Simulation summary

crystal, space group, theory, net moment [μB/atom]
Mg2AlO2(BO3), "P2/m, #10", r²SCAN, 0.0
GaAl7N8, "Cm, #8", HSE, 0.0